Simulation summary

SiO$_2$ (#180) / PBE / electron band mass 0.78 mₑ [experiment: SiO2 (amorphous): electron mass = 0.5 m_e (film, tunnelling effective mass, thermally grown thin oxide, Fowler-Nordheim tunnelling)]
PbGeCSe (R3m), at 2 GPa / PBE (remark: doubtful: the gap is so narrow that the bands may be inverted) / electron band mass 0.38 mₑ
BaSnO$_3$ (#87) / PBE / electron band mass 0.37 mₑ [experiment: BaSnO3 (Pm-3m): electron mass = 0.4 m_e (film, 298 K, from thermopower versus carrier density, La-doped, thermopower modulation)]
LuAgS2 (I41/amd) / PBE / electron band mass 0.26 mₑ
PbCaHf$_2$O$_6$ (#121) / PBE (remark: doubtful) / electron band mass 0.45 mₑ
CdMgGa$_4$O$_8$ (#216), +1% (001) biaxial strain / PBE+D3 / electron band mass 0.24 mₑ
Ta3NbO10 (Cm), -1.5% biaxial strain in the (100) plane / RPBE / electron band mass 0.77 mₑ
Ga$_4$N$_3$F$_3$ (#5) / LDA / electron band mass 0.21 mₑ
Ga$_5$B$_2$N$_7$ (#160) / PBEsol / electron band mass 0.26 mₑ
Zr$_2$HfTiO$_8$ (#71), +0.8% (001) biaxial strain / PBEsol (remark: doubtful) / electron band mass 1.24 mₑ
AgHgSbS$_3$ (#9), at the lattice parameters of AgHgAsS$_3$ / LDA / electron band mass 0.51 mₑ
Zn$_2$PI (#160) / PBEsol / electron band mass 0.16 mₑ
Mg2ZnO3 (P3m1), -0.8% biaxial strain in the (0001) plane / mBJ / electron band mass 0.45 mₑ
Pb2HfZrO6 (P4mm), -1% biaxial strain in the (100) plane / PBEsol / electron band mass 0.31 mₑ
Sc$_2$InGaO$_6$ (#164), +1.6% (0001) biaxial strain / rev-vdW-DF2 / electron band mass 0.29 mₑ
HfZrSnO6 (P3m1) / LDA / electron band mass 0.67 mₑ
CdHgZr2S6 (R32), +1.6% biaxial strain in the (0001) plane, other dimensions held / PBEsol / electron band mass 0.40 mₑ
SrC2-II (C2/c), -2% uniaxial strain along [001] / optB88-vdW / electron band mass 0.49 mₑ
In$_4$AlP$_5$ (#160), under uniaxial strain of -1% in the [0001] direction / PBEsol / electron band mass 0.08 mₑ
Cd$_6$TeS$_3$Se$_2$ (#8), +1% (001) biaxial strain / r²SCAN / electron band mass 0.12 mₑ
Cs$_2$PbGeI$_6$ (#225), +3% (001) biaxial strain / PBEsol / electron band mass 0.14 mₑ
WMoS4, sheet / PBE / electron band mass 0.40 mₑ
cubic Cs$_3$Sb / PBE / electron band mass 0.15 mₑ
YTaO4 (P21) / GLLB-SC / electron band mass 1.76 mₑ